Within revPBE, BaPbLaPO6 (F-43m) (remark: doubtful) is found to have an average electron effective mass of 0.50 mₑ.
Within PBEsol, BiPTa2O4Se4 (Cm) is found to have an average electron effective mass of 0.54 mₑ.
Within LDA, GaAl3As3Sb (Cm) is found to have an average electron effective mass of 0.28 mₑ.
Within WC, Bi2LaFeO6 (R3) (remark: doubtful) is found to have an average electron effective mass of 4.09 mₑ.
HfGeO4 (P2/c) was studied in PBEsol, where its average electron effective mass equals 0.55 mₑ.
A 2D form of delta-GaSe (thickness 1 layer) was studied in r2SCAN+D3(BJ), where its average electron effective mass equals 0.17 mₑ.
Mg2SnS3 (Immm) was studied in PBE, where its average electron effective mass equals 0.39 mₑ.
A sheet of Ge2CO2 (I-4m2) (2 layers) was studied in PBE+D3, where its average electron effective mass equals 0.30 mₑ.
Within rev-vdW-DF2, a 2D form of alpha-PbO (P4/nmm) (thickness 1 layer) is found to have an average electron effective mass of 0.43 mₑ.
Within PBEsol, Rb2KTaO8 (I-42m) is found to have an average electron effective mass of 1.44 mₑ.
ordered La2Hf1.5Zr0.5O7 (R-3m) was studied in r²SCAN, where its average electron effective mass equals 2.63 mₑ.
ordered CaZn0.5Cd0.5O2 (P-42m) was studied in vdW-DF2, where its average electron effective mass equals 0.30 mₑ.
A 2D form of MgAl2S4 (R-3m) (2-layer stack) was studied in PBE+D3(BJ), where its average electron effective mass equals 0.37 mₑ.
Within LAK, PbMg2S3O12 (P6_3/m) is found to have an average electron effective mass of 1.50 mₑ.
Within r²SCAN, YLu3Ni4Sb4 (P-43m) is found to have an average electron effective mass of 0.71 mₑ.
ScAlInGaO6 (R3) was studied in PBEsol, where its average electron effective mass equals 0.34 mₑ.
Within GFN1-xTB (tight binding), a 2D form of ordered ZrS1.5Se0.5 (remark: doubtful) is found to have an average electron effective mass of 1.30 mₑ.
ordered In0.8Al0.2P0.6As0.4 (Cm) was studied in PBEsol, where its average electron effective mass equals 0.05 mₑ.
Within PBE, Na2LiS3 (Amm2) is found to have an average electron effective mass of 0.32 mₑ.
Within r2SCAN+D3(BJ), ordered Sc0.5In0.5N (R-3m) is found to have an average electron effective mass of 0.73 mₑ.
A 2D form of ε-MoO3 (3-layer stack) was studied in r2SCAN+rVV10, where its average electron effective mass equals 0.68 mₑ.
Within r2SCAN+D3(BJ), a 2D form of ordered W0.5Mo0.5S0.5Se1.5 (Pmn2_1) (2-layer stack) (remark: doubtful) is found to have an average electron effective mass of 0.44 mₑ.
ordered YScAl0.5In0.5N3 (C2) was studied in PBE, where its average electron effective mass equals 0.41 mₑ.
Within PBE, ordered Sc0.8In0.2N (I4/mmm) (remark: doubtful: the gap is so narrow that the bands may be inverted) is found to have an average electron effective mass of 0.24 mₑ.